{"compound": "amorphous phase of Na2Si2O5", "system": "reaction Na-O + NH3 → Na-NH2 + H-O of one molecule with one Na-O bond, at one 2.27 Å bond picked for a low transition state, with the attacked Na bonded to 4 O, and the leaving O to 1 Si and 3 Na at angles of 88°, 120° and 139° to the bond, at the transition state", "method": "r²SCAN+rVV10", "remark": "a learned potential made the glass; other bonds change too; a higher saddle may lie on the way", "Bader effective charge of the Na being attacked [e]": 0.87, "partial charge (Bader) on the leaving O [e]": -1.49, "q_Bader(N of the molecule) [e]": -1.47, "transferred-H Bader charge [e]": 0.65}